DFT results

orthorhombic AgMoO₂(AsO₄) in Pnma, no. 62
functional: an independent-particle absorption spectrum (r2SCAN, shifted to HSE06's gap)
589 nm birefringence: 0.288
real part of the complex refractive index at 589 nm: 2.21
computed absorption onset offset E_onset − E_g: 0.22 eV

monoclinic SbAsP₂ in Cm, no. 8
functional: an independent-particle absorption spectrum (r2SCAN+rVV10, shifted to HSE06's gap)
589 nm birefringence: 1.072
real part of the complex refractive index at 589 nm: 4.46
computed absorption onset offset E_onset − E_g: 0.02 eV

monoclinic Sn₃F₈ in P2₁/c, no. 14
functional: an independent-particle absorption spectrum (r2SCAN+rVV10, shifted to HSE06's gap)
589 nm birefringence: 0.049
real part of the complex refractive index at 589 nm: 1.76
computed absorption onset offset E_onset − E_g: 0.20 eV

tetragonal ThTiBr₈ in I4̄, no. 82
functional: an independent-particle absorption spectrum (r2SCAN+rVV10, shifted to HSE06's gap)
589 nm birefringence: 0.071
real part of the complex refractive index at 589 nm: 2.21
computed absorption onset offset E_onset − E_g: 0.05 eV

orthorhombic Cs₂TlBiH₂ in Imm2, no. 44, gap: own, wavelength: 589, thickness: 500
functional: r2SCAN meta-GGA
589 nm birefringence: 0.949

monoclinic LaOBr₂ in C2/m, no. 12
functional: an independent-particle absorption spectrum (r2SCAN+rVV10, shifted to HSE06's gap)
589 nm birefringence: 0.704
real part of the complex refractive index at 589 nm: 2.22
computed absorption onset offset E_onset − E_g: 0.14 eV

tetragonal HgHfF₆ in I4/m, no. 87, gap: own, wavelength: 589, thickness: 500
functional: r2SCAN meta-GGA
589 nm birefringence: 0.000
ν_d: 39.7

tetragonal K₂ZnGeS₄ in P4₂/nnm, no. 134
functional: an independent-particle absorption spectrum (r2SCAN+rVV10, shifted to HSE06's gap)
589 nm birefringence: 0.004
real part of the complex refractive index at 589 nm: 2.24
computed absorption onset offset E_onset − E_g: 0.58 eV

Mg2Mo3O8 in P63mc
functional: an independent-particle absorption spectrum (r2SCAN, shifted to HSE06's gap)
589 nm birefringence: 0.683
real part of the complex refractive index at 589 nm: 2.66
computed absorption onset offset E_onset − E_g: 0.00 eV

monoclinic NbOClF in C2, no. 5
functional: an independent-particle absorption spectrum (r2SCAN+rVV10, shifted to HSE06's gap)
589 nm birefringence: 0.584
real part of the complex refractive index at 589 nm: 2.27
computed absorption onset offset E_onset − E_g: 0.27 eV

cubic LiScIn₂Cl₆ in Fm3̄m, no. 225
functional: an independent-particle absorption spectrum (r2SCAN+rVV10, shifted to HSE06's gap)
589 nm birefringence: 0.000
real part of the complex refractive index at 589 nm: 2.09
computed absorption onset offset E_onset − E_g: 0.32 eV

orthorhombic CsCuHfSe₃ in Cmcm, no. 63
functional: an independent-particle absorption spectrum (r2SCAN+rVV10, shifted to HSE06's gap)
589 nm birefringence: 0.848
real part of the complex refractive index at 589 nm: 3.11
computed absorption onset offset E_onset − E_g: 0.04 eV

GeS2 in Pmc21
functional: an independent-particle absorption spectrum (r2SCAN+rVV10, shifted to HSE06's gap)
589 nm birefringence: 0.094
real part of the complex refractive index at 589 nm: 2.50
computed absorption onset offset E_onset − E_g: 0.32 eV
experimental value: GeS2 (amorphous): refractive index 2.2 (at 589 nm)

orthorhombic AgScS₂ in Pnma, no. 62
functional: an independent-particle absorption spectrum (r2SCAN, shifted to HSE06's gap)
589 nm birefringence: 0.114
real part of the complex refractive index at 589 nm: 2.94
computed absorption onset offset E_onset − E_g: 0.33 eV

monoclinic ICl in P2₁/c, no. 14
functional: an independent-particle absorption spectrum (r2SCAN+rVV10, shifted to HSE06's gap)
589 nm birefringence: 0.773
real part of the complex refractive index at 589 nm: 2.58
computed absorption onset offset E_onset − E_g: 0.20 eV

orthorhombic NbSbO₄ in Pnna, no. 52
functional: an independent-particle absorption spectrum (r2SCAN, shifted to HSE06's gap)
589 nm birefringence: 0.065
real part of the complex refractive index at 589 nm: 2.39
computed absorption onset offset E_onset − E_g: 0.25 eV
experimental value: NbSbO4 (stibiocolumbite, Pna21): refractive index 2.44 (at 589 nm, middle principal value)

BaHf2SnO6 in R3m
functional: an independent-particle absorption spectrum (r2SCAN, shifted to HSE06's gap)
589 nm birefringence: 0.053
real part of the complex refractive index at 589 nm: 2.21
computed absorption onset offset E_onset − E_g: 0.20 eV

tetragonal SrCuTeF in P4/nmm, no. 129
functional: an independent-particle absorption spectrum (r2SCAN+rVV10, shifted to HSE06's gap)
589 nm birefringence: 0.207
real part of the complex refractive index at 589 nm: 2.64
computed absorption onset offset E_onset − E_g: 0.48 eV

cubic Ca₃AsCl₃ in Pm3̄m, no. 221
functional: an independent-particle absorption spectrum (r2SCAN, shifted to HSE06's gap)
589 nm birefringence: 0.000
real part of the complex refractive index at 589 nm: 2.16
computed absorption onset offset E_onset − E_g: 0.00 eV

BaTeO3 in P21/m
functional: an independent-particle absorption spectrum (r2SCAN, shifted to HSE06's gap)
589 nm birefringence: 0.170
real part of the complex refractive index at 589 nm: 1.99
computed absorption onset offset E_onset − E_g: 0.01 eV

Sr8Al12O21Te2 in Pm
functional: an independent-particle absorption spectrum (r2SCAN, shifted to HSE06's gap)
589 nm birefringence: 0.062
real part of the complex refractive index at 589 nm: 1.88
computed absorption onset offset E_onset − E_g: 0.00 eV

Ba3Nb6Si4O26 in P-62m
functional: an independent-particle absorption spectrum (r2SCAN, shifted to HSE06's gap)
589 nm birefringence: 0.142
real part of the complex refractive index at 589 nm: 2.07
computed absorption onset offset E_onset − E_g: 0.37 eV

tetragonal SnWO₄ in I4₁/a, no. 88
functional: an independent-particle absorption spectrum (r2SCAN, shifted to HSE06's gap)
589 nm birefringence: 0.178
real part of the complex refractive index at 589 nm: 2.47
computed absorption onset offset E_onset − E_g: 0.17 eV

tetragonal TaNbO₅ in I4/mmm, no. 139
functional: an independent-particle absorption spectrum (r2SCAN, shifted to HSE06's gap)
589 nm birefringence: 0.016
real part of the complex refractive index at 589 nm: 2.16
computed absorption onset offset E_onset − E_g: 1.59 eV

cubic CdO₂
functional: an independent-particle absorption spectrum (r2SCAN, shifted to HSE06's gap)
589 nm birefringence: 0.000
real part of the complex refractive index at 589 nm: 1.95
computed absorption onset offset E_onset − E_g: 0.08 eV

Ba2CuSbF2 in R3m
functional: an independent-particle absorption spectrum (r2SCAN+rVV10, shifted to HSE06's gap)
589 nm birefringence: 1.016
real part of the complex refractive index at 589 nm: 3.24
computed absorption onset offset E_onset − E_g: 0.17 eV

triclinic NiSc₆Cl₁₀ in P1̄, no. 2
functional: an independent-particle absorption spectrum (r2SCAN+rVV10, shifted to HSE06's gap)
589 nm birefringence: 0.422
real part of the complex refractive index at 589 nm: 1.87
computed absorption onset offset E_onset − E_g: 0.11 eV

trigonal K₂Al₂Sb₂O₇ in P3̄m1, no. 164
functional: an independent-particle absorption spectrum (r2SCAN, shifted to HSE06's gap)
589 nm birefringence: 0.074
real part of the complex refractive index at 589 nm: 1.80
computed absorption onset offset E_onset − E_g: 0.25 eV

Hf2TaO2N3 in Cmcm
functional: an independent-particle absorption spectrum (r2SCAN, shifted to HSE06's gap)
589 nm birefringence: 0.448
real part of the complex refractive index at 589 nm: 2.54
computed absorption onset offset E_onset − E_g: 0.03 eV

orthorhombic K₂CuGaP₂ in Pmmn, no. 59
functional: an independent-particle absorption spectrum (r2SCAN+rVV10, shifted to HSE06's gap)
589 nm birefringence: 1.536
real part of the complex refractive index at 589 nm: 3.39
computed absorption onset offset E_onset − E_g: 0.08 eV

hexagonal CaZnOSe in P6₃mc, no. 186
functional: an independent-particle absorption spectrum (r2SCAN, shifted to HSE06's gap)
589 nm birefringence: 0.148
real part of the complex refractive index at 589 nm: 2.28
computed absorption onset offset E_onset − E_g: 0.04 eV

monoclinic AgI₂ in C2/m, no. 12
functional: an independent-particle absorption spectrum (r2SCAN+rVV10, shifted to HSE06's gap)
589 nm birefringence: 1.009
real part of the complex refractive index at 589 nm: 2.58
computed absorption onset offset E_onset − E_g: 0.60 eV